We ran r²SCAN+rVV10 on Ca3PbTe4 (space group Cmmm) and found that its electron mass (along c) is 0.32 m_e, its electron mass (along a) is 0.35 m_e and its electron mass (along b) is 0.81 m_e.
We ran r2SCAN meta-GGA on orthorhombic sodium magnesium fluoride (NaMgF3) (space group Cmcm, No. 63) and found that its field gradient Vzz (Na) is -0.33 ×10²¹ V/m², its field gradient's asymmetry (Na) is 0.45, its quadrupole coupling size (Na) is 0.826 MHz, its highest NQR line (Na) is 0.427 MHz, its field gradient Vzz (Mg) is 0.79 ×10²¹ V/m² and its field gradient's asymmetry (Mg) is 0.43.